Calculated properties

When HoCo4Ni(10-10) in P-6m2 is calculated with DFT-r2SCAN, the F adsorption energy (r2SCAN) is -2.804 eV.
We ran DFT-r2SCAN on Mn4Al11(001) in P-1 (slab: large) and found that its F adsorption energy (r2SCAN) is -1.513 eV.